DFT results

gaseous RuF2 (name: ruthenium difluoride) was studied in binary-encounter-Bethe (BEB) theory on Hartree-Fock orbitals with an ωB97M-V threshold (remark: not checked against measurements; Hartree-Fock's electronic state may differ from DFT's), where its total electron-impact ionization cross section at 100 eV equals 6.27 Å², its total electron-impact ionization cross section at 200 eV equals 5.69 Å², its total electron-impact ionization cross section at 500 eV equals 3.74 Å² and its total electron-impact ionization cross section at 1000 eV equals 2.38 Å². gaseous Al(CF3)Cl2 (name: dichloro(trifluoromethyl)aluminium) was studied in binary-encounter-Bethe (BEB) theory on Hartree-Fock orbitals with an ωB97M-V threshold (remark: not checked against measurements), where its total electron-impact ionization cross section at 100 eV equals 11.9 Å², its total electron-impact ionization cross section at 200 eV equals 9.99 Å², its total electron-impact ionization cross section at 500 eV equals 6.17 Å² and its total electron-impact ionization cross section at 1000 eV equals 3.83 Å². gaseous n-C3F7OCF=CF2 (name: perfluoro(propyl vinyl ether)) was studied in binary-encounter-Bethe (BEB) theory on Hartree-Fock orbitals with an ωB97M-V threshold (remark: not checked against measurements), where its total electron-impact ionization cross section at 100 eV equals 16.3 Å², its total electron-impact ionization cross section at 200 eV equals 15.6 Å², its total electron-impact ionization cross section at 500 eV equals 10.6 Å² and its total electron-impact ionization cross section at 1000 eV equals 6.81 Å². gaseous ZnCl(O2CH) (name: chloro(formato)zinc) was studied in binary-encounter-Bethe (BEB) theory on Hartree-Fock orbitals with an ωB97M-V threshold (remark: not checked against measurements), where its total electron-impact ionization cross section at 100 eV equals 9.72 Å², its total electron-impact ionization cross section at 200 eV equals 8.36 Å², its total electron-impact ionization cross section at 500 eV equals 5.38 Å² and its total electron-impact ionization cross section at 1000 eV equals 3.42 Å². Within binary-encounter-Bethe (BEB) theory on Hartree-Fock orbitals with an ωB97M-V threshold, gaseous SO2F (name: fluorodioxosulfur) (remark: not checked against measurements) is found to have a total electron-impact ionization cross section at 100 eV of 5.57 Å², a total electron-impact ionization cross section at 200 eV of 5.02 Å², a total electron-impact ionization cross section at 500 eV of 3.26 Å² and a total electron-impact ionization cross section at 1000 eV of 2.05 Å². gaseous tfac (name: the neutral radical of the trifluoroacetylacetonato ligand) was studied in binary-encounter-Bethe (BEB) theory on Hartree-Fock orbitals with an ωB97M-V threshold (remark: not checked against measurements), where its total electron-impact ionization cross section at 100 eV equals 13.5 Å², its total electron-impact ionization cross section at 200 eV equals 11.9 Å², its total electron-impact ionization cross section at 500 eV equals 7.65 Å² and its total electron-impact ionization cross section at 1000 eV equals 4.81 Å². gaseous IrF2Cl (name: chlorodifluoroiridium) was studied in binary-encounter-Bethe (BEB) theory on Hartree-Fock orbitals with an ωB97M-V threshold (remark: not checked against measurements; Hartree-Fock's electronic state may differ from DFT's), where its total electron-impact ionization cross section at 100 eV equals 9.15 Å², its total electron-impact ionization cross section at 200 eV equals 7.89 Å², its total electron-impact ionization cross section at 500 eV equals 4.98 Å² and its total electron-impact ionization cross section at 1000 eV equals 3.11 Å². gaseous SiH3CH2SiH2Me (name: 1,3-disilabutane) was studied in binary-encounter-Bethe (BEB) theory on Hartree-Fock orbitals with an ωB97M-V threshold (remark: not checked against measurements), where its total electron-impact ionization cross section at 100 eV equals 12.9 Å², its total electron-impact ionization cross section at 200 eV equals 9.79 Å², its total electron-impact ionization cross section at 500 eV equals 5.54 Å² and its total electron-impact ionization cross section at 1000 eV equals 3.31 Å². Within binary-encounter-Bethe (BEB) theory on Hartree-Fock orbitals with an ωB97M-V threshold, gaseous OsOCl4 (name: tetrachlorooxoosmium) (remark: not checked against measurements; its ionization threshold is unsure; Hartree-Fock's electronic state may differ from DFT's) is found to have a total electron-impact ionization cross section at 100 eV of 16.4 Å², a total electron-impact ionization cross section at 200 eV of 13.2 Å², a total electron-impact ionization cross section at 500 eV of 7.80 Å² and a total electron-impact ionization cross section at 1000 eV of 4.74 Å². Within binary-encounter-Bethe (BEB) theory on Hartree-Fock orbitals with an ωB97M-V threshold, gaseous ZrCl3(OMe) (name: trichloro(methoxo)zirconium) (remark: not checked against measurements; Hartree-Fock's electronic state may differ from DFT's) is found to have a total electron-impact ionization cross section at 100 eV of 16.1 Å², a total electron-impact ionization cross section at 200 eV of 12.9 Å², a total electron-impact ionization cross section at 500 eV of 7.57 Å² and a total electron-impact ionization cross section at 1000 eV of 4.59 Å². gaseous RuO2F2 (name: difluorodioxoruthenium) was studied in binary-encounter-Bethe (BEB) theory on Hartree-Fock orbitals with an ωB97M-V threshold (remark: not checked against measurements; its ionization threshold is unsure; Hartree-Fock's electronic state may differ from DFT's), where its total electron-impact ionization cross section at 100 eV equals 7.78 Å², its total electron-impact ionization cross section at 200 eV equals 7.21 Å², its total electron-impact ionization cross section at 500 eV equals 4.79 Å² and its total electron-impact ionization cross section at 1000 eV equals 3.06 Å². gaseous GeH3Cl (name: chlorogermane) was studied in binary-encounter-Bethe (BEB) theory on Hartree-Fock orbitals with an ωB97M-V threshold (remark: not checked against measurements), where its total electron-impact ionization cross section at 100 eV equals 7.34 Å², its total electron-impact ionization cross section at 200 eV equals 5.50 Å², its total electron-impact ionization cross section at 500 eV equals 3.08 Å² and its total electron-impact ionization cross section at 1000 eV equals 1.83 Å². Within binary-encounter-Bethe (BEB) theory on Hartree-Fock orbitals with an ωB97M-V threshold, gaseous RuF3Cl (name: chlorotrifluororuthenium) (remark: not checked against measurements; its ionization threshold is unsure; Hartree-Fock's electronic state may differ from DFT's; a ground state's spin is unsure) is found to have a total electron-impact ionization cross section at 100 eV of 8.94 Å², a total electron-impact ionization cross section at 200 eV of 8.00 Å², a total electron-impact ionization cross section at 500 eV of 5.19 Å² and a total electron-impact ionization cross section at 1000 eV of 3.28 Å². gaseous InCl2(NH2) (name: amidodichloroindium) was studied in binary-encounter-Bethe (BEB) theory on Hartree-Fock orbitals with an ωB97M-V threshold (remark: not checked against measurements), where its total electron-impact ionization cross section at 100 eV equals 11.9 Å², its total electron-impact ionization cross section at 200 eV equals 9.59 Å², its total electron-impact ionization cross section at 500 eV equals 5.77 Å² and its total electron-impact ionization cross section at 1000 eV equals 3.55 Å². Within binary-encounter-Bethe (BEB) theory on Hartree-Fock orbitals with an ωB97M-V threshold, gaseous Ga(CH2tBu)Cl2 (name: dichloro(neopentyl)gallium) (remark: not checked against measurements) is found to have a total electron-impact ionization cross section at 100 eV of 20.8 Å², a total electron-impact ionization cross section at 200 eV of 16.6 Å², a total electron-impact ionization cross section at 500 eV of 9.84 Å² and a total electron-impact ionization cross section at 1000 eV of 6.03 Å². Within binary-encounter-Bethe (BEB) theory on Hartree-Fock orbitals with an ωB97M-V threshold, gaseous SnF(NH2)3 (name: triamidofluorotin) (remark: not checked against measurements) is found to have a total electron-impact ionization cross section at 100 eV of 11.5 Å², a total electron-impact ionization cross section at 200 eV of 9.46 Å², a total electron-impact ionization cross section at 500 eV of 5.71 Å² and a total electron-impact ionization cross section at 1000 eV of 3.50 Å². Within binary-encounter-Bethe (BEB) theory on Hartree-Fock orbitals with an ωB97M-V threshold, gaseous LuCl3 (name: lutetium trichloride) (remark: not checked against measurements; Hartree-Fock's electronic state may differ from DFT's) is found to have a total electron-impact ionization cross section at 100 eV of 12.3 Å², a total electron-impact ionization cross section at 200 eV of 9.87 Å², a total electron-impact ionization cross section at 500 eV of 6.04 Å² and a total electron-impact ionization cross section at 1000 eV of 3.82 Å². gaseous ZrCl4(NHMe2) (name: tetrachloro(dimethylamine)zirconium) was studied in binary-encounter-Bethe (BEB) theory on Hartree-Fock orbitals with an ωB97M-V threshold (remark: not checked against measurements; Hartree-Fock's electronic state may differ from DFT's), where its total electron-impact ionization cross section at 100 eV equals 22.5 Å², its total electron-impact ionization cross section at 200 eV equals 17.8 Å², its total electron-impact ionization cross section at 500 eV equals 10.4 Å² and its total electron-impact ionization cross section at 1000 eV equals 6.26 Å². gaseous TaO2H (name: hydridodioxotantalum) was studied in binary-encounter-Bethe (BEB) theory on Hartree-Fock orbitals with an ωB97M-V threshold (remark: not checked against measurements; Hartree-Fock's electronic state may differ from DFT's), where its total electron-impact ionization cross section at 100 eV equals 7.51 Å², its total electron-impact ionization cross section at 200 eV equals 6.30 Å², its total electron-impact ionization cross section at 500 eV equals 3.88 Å² and its total electron-impact ionization cross section at 1000 eV equals 2.40 Å². Within binary-encounter-Bethe (BEB) theory on Hartree-Fock orbitals with an ωB97M-V threshold, gaseous GeF4(SMe2) (name: (dimethyl sulfide)tetrafluorogermanium) (remark: not checked against measurements) is found to have a total electron-impact ionization cross section at 100 eV of 14.0 Å², a total electron-impact ionization cross section at 200 eV of 12.1 Å², a total electron-impact ionization cross section at 500 eV of 7.59 Å² and a total electron-impact ionization cross section at 1000 eV of 4.73 Å². gaseous AlCl2(NSi2H6) (name: dichloro(disilylamido)aluminium) was studied in binary-encounter-Bethe (BEB) theory on Hartree-Fock orbitals with an ωB97M-V threshold (remark: not checked against measurements), where its total electron-impact ionization cross section at 100 eV equals 17.1 Å², its total electron-impact ionization cross section at 200 eV equals 13.1 Å², its total electron-impact ionization cross section at 500 eV equals 7.43 Å² and its total electron-impact ionization cross section at 1000 eV equals 4.44 Å². Within binary-encounter-Bethe (BEB) theory on Hartree-Fock orbitals with an ωB97M-V threshold, gaseous NbO2Cl (name: chlorodioxoniobium) (remark: not checked against measurements; Hartree-Fock's electronic state may differ from DFT's) is found to have a total electron-impact ionization cross section at 100 eV of 9.64 Å², a total electron-impact ionization cross section at 200 eV of 8.02 Å², a total electron-impact ionization cross section at 500 eV of 4.89 Å² and a total electron-impact ionization cross section at 1000 eV of 3.01 Å². Within binary-encounter-Bethe (BEB) theory on Hartree-Fock orbitals with an ωB97M-V threshold, gaseous RhOF (name: fluorooxorhodium) (remark: not checked against measurements; Hartree-Fock's electronic state may differ from DFT's) is found to have a total electron-impact ionization cross section at 100 eV of 7.05 Å², a total electron-impact ionization cross section at 200 eV of 6.26 Å², a total electron-impact ionization cross section at 500 eV of 4.05 Å² and a total electron-impact ionization cross section at 1000 eV of 2.55 Å². Within binary-encounter-Bethe (BEB) theory on Hartree-Fock orbitals with an ωB97M-V threshold, gaseous FeOF (name: fluorooxoiron) (remark: not checked against measurements; its ionization threshold is unsure; Hartree-Fock's electronic state may differ from DFT's; a ground state's spin is unsure) is found to have a total electron-impact ionization cross section at 100 eV of 5.10 Å², a total electron-impact ionization cross section at 200 eV of 4.80 Å², a total electron-impact ionization cross section at 500 eV of 3.30 Å² and a total electron-impact ionization cross section at 1000 eV of 2.14 Å². Within binary-encounter-Bethe (BEB) theory on Hartree-Fock orbitals with an ωB97M-V threshold, gaseous PFCl2 (name: dichlorofluorophosphine) (remark: not checked against measurements) is found to have a total electron-impact ionization cross section at 100 eV of 9.28 Å², a total electron-impact ionization cross section at 200 eV of 7.45 Å², a total electron-impact ionization cross section at 500 eV of 4.41 Å² and a total electron-impact ionization cross section at 1000 eV of 2.69 Å². gaseous CrOCl3 (name: trichlorooxochromium) was studied in binary-encounter-Bethe (BEB) theory on Hartree-Fock orbitals with an ωB97M-V threshold (remark: not checked against measurements; its ionization threshold is unsure; Hartree-Fock's electronic state may differ from DFT's), where its total electron-impact ionization cross section at 100 eV equals 12.2 Å², its total electron-impact ionization cross section at 200 eV equals 9.91 Å², its total electron-impact ionization cross section at 500 eV equals 5.96 Å² and its total electron-impact ionization cross section at 1000 eV equals 3.65 Å². gaseous AlCl2(OtBu) (name: (tert-butoxo)dichloroaluminium) was studied in binary-encounter-Bethe (BEB) theory on Hartree-Fock orbitals with an ωB97M-V threshold (remark: not checked against measurements), where its total electron-impact ionization cross section at 100 eV equals 19.6 Å², its total electron-impact ionization cross section at 200 eV equals 15.5 Å², its total electron-impact ionization cross section at 500 eV equals 9.09 Å² and its total electron-impact ionization cross section at 1000 eV equals 5.50 Å². gaseous AlCl3(NHMe2) (name: trichloro(dimethylamine)aluminium) was studied in binary-encounter-Bethe (BEB) theory on Hartree-Fock orbitals with an ωB97M-V threshold (remark: not checked against measurements), where its total electron-impact ionization cross section at 100 eV equals 18.4 Å², its total electron-impact ionization cross section at 200 eV equals 14.4 Å², its total electron-impact ionization cross section at 500 eV equals 8.31 Å² and its total electron-impact ionization cross section at 1000 eV equals 5.00 Å². gaseous CCl2 (name: dichloromethylene) was studied in binary-encounter-Bethe (BEB) theory on Hartree-Fock orbitals with an ωB97M-V threshold (remark: not checked against measurements), where its total electron-impact ionization cross section at 100 eV equals 7.57 Å², its total electron-impact ionization cross section at 200 eV equals 5.93 Å², its total electron-impact ionization cross section at 500 eV equals 3.43 Å² and its total electron-impact ionization cross section at 1000 eV equals 2.07 Å². gaseous 2-C4F8 (name: (E)-octafluoro-2-butene) was studied in binary-encounter-Bethe (BEB) theory on Hartree-Fock orbitals with an ωB97M-V threshold (remark: not checked against measurements), where its total electron-impact ionization cross section at 100 eV equals 12.2 Å², its total electron-impact ionization cross section at 200 eV equals 11.7 Å², its total electron-impact ionization cross section at 500 eV equals 7.93 Å² and its total electron-impact ionization cross section at 1000 eV equals 5.11 Å². Within binary-encounter-Bethe (BEB) theory on Hartree-Fock orbitals with an ωB97M-V threshold, gaseous NF2Br (name: bromodifluoroamine) (remark: not checked against measurements) is found to have a total electron-impact ionization cross section at 100 eV of 6.84 Å², a total electron-impact ionization cross section at 200 eV of 5.87 Å², a total electron-impact ionization cross section at 500 eV of 3.68 Å² and a total electron-impact ionization cross section at 1000 eV of 2.30 Å². gaseous SiF4(thf) (name: tetrafluoro(tetrahydrofuran)silicon) was studied in binary-encounter-Bethe (BEB) theory on Hartree-Fock orbitals with an ωB97M-V threshold (remark: not checked against measurements), where its total electron-impact ionization cross section at 100 eV equals 16.0 Å², its total electron-impact ionization cross section at 200 eV equals 14.0 Å², its total electron-impact ionization cross section at 500 eV equals 8.86 Å² and its total electron-impact ionization cross section at 1000 eV equals 5.54 Å².